Computed values

Al (100) (Fm-3m) grown on SrO (100) (Fm-3m) by r2SCAN+rVV10 (remark: this method failed a lab check: work of separation) => interfacial work of separation 0.910 J m-2
ZnCl2 (010) (Pna2_1) grown on CuGaS2 (110) (I-42d) by r2SCAN+rVV10 => interfacial work of separation 0.661 J m-2, shortest distance across the interface 2.24 angstrom, interface dipole barrier 0.405 eV
Fm-3m Cu(111) on C2/c NdNbO4(010) by r2SCAN+rVV10 (remark: this method failed a lab check: work of separation) => interfacial work of separation 0.848 J m-2
Se (10-10) (P3_121) grown on AlSb (111)A (F-43m), lattice match 2 by r2SCAN+rVV10 => interfacial work of separation 0.999 J m-2, shortest distance across the interface 2.37 angstrom, interface dipole barrier -0.0443 eV
RuO2 (101) (P4_2/mnm) grown on InP (110) (F-43m) by r2SCAN+rVV10 (remark: this method failed a lab check: work of separation) => interfacial work of separation 1.16 J m-2
Sn (101) (I4_1/amd) grown on TiSi2 (010) (Cmcm), lattice match 3 by r2SCAN+rVV10 => interfacial work of separation 1.93 J m-2, shortest distance across the interface 2.74 angstrom, contact potential difference (CPD) 0.617 eV
DyH2 (111) (Fm-3m) grown on GaSb (110) (F-43m) by r2SCAN+rVV10 (remark: this method failed a lab check: work of separation) => interfacial work of separation 1.10 J m-2
AcH2 (110) (Fm-3m) grown on WC (10-10) (P-6m2) by r2SCAN+rVV10 => interfacial work of separation 2.17 J m-2, shortest distance across the interface 2.52 angstrom, contact potential difference (CPD) -3.62 eV
NbSe2 (0001) (P6_3/mmc) grown on NbB2 (10-11) (P6/mmm) by r2SCAN+rVV10 => interfacial work of separation 1.04 J m-2, shortest distance across the interface 2.24 angstrom, contact potential difference (CPD) 1.38 eV
Cu2O (110) (Pn-3m) grown on BiSe2 (100) (C2/m) by r2SCAN+rVV10 => interfacial work of separation 1.32 J m-2, shortest distance across the interface 2.25 angstrom, interface dipole barrier -0.505 eV
CdZnTe2 (112) (P-4m2) [zincblende (110)] grown on RbTbS2 (10-14) (R-3m) by r2SCAN+rVV10 => interfacial work of separation 0.421 J m-2, shortest distance across the interface 2.58 angstrom, interface dipole barrier 1.17 eV
Mg (0001) (P6_3/mmc) grown on V2AlC (0001) (P6_3/mmc) by r2SCAN+rVV10 => interfacial work of separation 2.71 J m-2, shortest distance across the interface 2.68 angstrom, contact potential difference (CPD) -1.02 eV